crystal  symmetry  theory  remark  result
tetragonal ScAu₄ (110)  I4/m  r²SCAN  -  work function Φ 4.8 eV
BaGaSiH  P3m1  r²SCAN  -  net magnetic moment μ 0.0 μB/atom
cubic HfSi₃₁ (100)  I-43m  r²SCAN  may be polar  specific surface energy 1.4 J m⁻²
YGeBr  P-3m1  r2SCAN+D4  -  average volume per atom 27 Å^3/atom